Compound	Space group	Functional	Direct-transition absorption onset at α = 1 × 10⁴ cm⁻¹ [eV]	Calculated energy difference ΔE (absorption onset minus band gap) [eV]	Direct-transition absorption onset at α = 10 × 10⁴ cm⁻¹ [eV]	589 nm absorption coefficient due to k-conserving transitions [per μm]	Ideal solar cell efficiency for a 0.5 μm thick absorber with direct absorption only [%]
CuPaBO5	C2/c, no. 15	r²SCAN shifted to the HSE06 gap	3.94	0.21	4.99	0.00	0.1